First-principles data

Formula, Space group, Theory, Remark, net spin moment [μB per atom]
CaZnNH, P3m1, r2SCAN meta-GGA, -, 0.00
LiFe2O2N, Cmc21, DFT (PBE), -, 0.00
NiFeF₅, "P1̄, #2", r2SCAN meta-GGA, -, 0.43
La₂SnGe₂, "P4/mbm, #127", DFT (PBEsol), -, 0.00
UPdBi, "P6₃mc, #186", r2SCAN meta-GGA, -, 0.00
FeVSiO4, C2/c, r²SCAN+U, -, 0.00
Sc(OH)₂Br, "Pnma, #62", r²SCAN+rVV10, -, 0.00
Ge₂ClF₇, "R3m, #160", r²SCAN+D4, -, 0.00
RbLuF₄, "R3̄m, #166", DFT (PBEsol), -, 0.00
LiCuS, "P4/nmm, #129", HSEsol, -, 0.00
KBa₂CrTe₅, "Amm2, #38", r²SCAN+rVV10, the magnetic order is undecided, 0.00
RbCaCrF₅, "Pmmm, #47", r²SCAN+U+rVV10, -, 0.00